DFT results

Q: What does PBEsol on HSE06 geometries give for Cu on Zn's site next to Ga on Zn's site in wurtzite ZnO [P63mc] (charge +1, spin 1/2, about C1 symmetry, nucleus: Zn with 4 O at 1.96 to 1.99 Å, 3.17 Å from the atom with the most spin)?
A: The ⁶⁷Zn quadrupolar coupling constant C_Q is -3.76 MHz and the local spin population from Voronoi analysis is 0.004 electrons.